First-principles data

At the r²SCAN+U level, Na6CrCl8 in I4/mmm shows a saturation magnetization of 0.13 T.
At the r²SCAN+rVV10 level, monoclinic OsHgO4 in C2/c shows a perceptual lightness L* of 62, an a* of 2, a yellowness (b*) of 32 and a chroma in the CIE L*a*b* colour space of 32.
At the hybrid DFT (HSE06) level, trigonal MoMgLiCl6 in P-31c shows a maximum absolute local magnetic moment on Mo (atomic-sphere integration) of 2.12 μ_B.
According to hybrid DFT (HSE06), half-Heusler AlLiSi has a calculated min. direct gap of 2.29 eV and a calculated band gap with SOC of 0.47 eV.
According to DFT (r2SCAN), cubic Pd7Li in Fm-3m has a formation energy per atom of -0.16 eV per atom.
At the DFT (r2SCAN) level, tetragonal B2AsP in I-42d shows an in-plane (ab) electron effective mass of 0.24 m_0 and a conduction-band effective mass along c of 0.80 m_0.
According to DFT (r2SCAN), ZrGa2 in Cmmm has an Im ε_inter at ħω = 3 eV of 21 and an Im ε_inter at ħω = 5 eV of 11.
At the hybrid DFT (HSE06) level, rhombohedral BiLaCa2O6 in R-3 shows a calculated min. direct gap of 4.16 eV, a calculated band gap with SOC of 3.88 eV and a calculated smallest direct gap including spin–orbit coupling (SOC) of 4.20 eV.
At the DFT (r2SCAN) level, orthorhombic Ni2Ta3Zr in Fmm2 shows a smallest nickel–nickel separation d_min of 2.46 Å, a nearest-neighbour Ta–Ni distance of 2.63 Å and a nearest-neighbour Zr–Ni distance of 2.67 Å.
According to DFT (r2SCAN), orthorhombic Pt3Cr5 in Cmmm has an average interband ε₂ between 800 and 2500 nm of 37.
According to DFT (r2SCAN), orthorhombic AlRh4Mn3 in Pmmm has a nearest-neighbour Rh–Al distance of 2.57 Å and a nearest-neighbour Mn–Rh distance of 2.61 Å.
At the r²SCAN+SOC level, monoclinic I2AsF6 in C2/m shows a SOC-induced valence-band spin splitting of 0.00 meV, a k-linear spin-splitting coefficient of the valence band of 0.00 eV Å, a conduction-electron spin splitting of 0.00 meV and a spin-splitting coefficient α_CB of 0.00 eV Å.
According to DFT (r2SCAN), tetragonal Al4Au4Ca in P4_2/nmc has a Ca-3d N(E_F) per eV per Ca atom of 0.39, an Au-5d N(E_F) per eV per Au atom of 0.069 and an Al-3p N(E_F) per eV per Al atom of 0.37.
At the DFT (r2SCAN) level, tetragonal GaMgSr2 in P4/mmm shows a reflectance (λ = 450 nm) of 60 %, a reflectance (λ = 550 nm) of 63 %, a reflectance (λ = 633 nm) of 62 % and a reflectance (λ = 650 nm) of 63 %.
At the r²SCAN+U level, Sr3MgMn2O7 in Pmm2 shows a net spin moment of 0.36 Bohr magnetons per atom.
At the DFT (r2SCAN) level, VMoNi14 in P4/mmm shows a smallest nickel–nickel separation d_min of 2.46 Å, a nearest-neighbour V–Ni distance of 2.48 Å and a nearest-neighbour Mo–Ni distance of 2.49 Å.
According to DFT (r2SCAN), Li2BaSe2 in I4/mmm has an energy above the hull (EAH) of 31 meV per atom, a cohesive energy of 3.83 eV per atom and a ρ of 4.44 g/cc.
At the DFT (r2SCAN) level, hexagonal Ti5Si3N in P6_3/mcm shows a 3d orbital population per Ti atom (occupied states) of 2.9, an occupied Ti 3d band centre relative to E_F of -2.07 eV, a 3p orbital population per Si atom (occupied states) of 3.1, an occupied Si 3p band centre relative to E_F of -3.10 eV, a 2p orbital population per N atom (occupied states) of 4.1 and an occupied N 2p band centre relative to E_F of -4.86 eV.
At the hybrid DFT (HSE06) level, monoclinic K6Ge2O7 in P2_1/c shows a calculated band gap E_g of 4.90 eV.
According to DFT (r2SCAN), orthorhombic Ga3PdScY2Ge2 in Amm2 has a density of states at the Fermi level of 0.41 per eV per atom.
At the r²SCAN+rVV10 level, monoclinic MnBiSe2Br in C2/m shows a volume per atom of 25.6 A^3/atom.
At the DFT (r2SCAN) level, triclinic Pt4YLa3 in P-1 shows a bulk modulus B of 94 GPa.
According to DFT (r2SCAN), orthorhombic Cu4Pd3Mn in Immm has a bulk modulus B of 161 GPa.
According to DFT (r2SCAN), tetragonal InAg2Sr5 in I4/mcm has a calculated band gap E_g of 0.00 eV.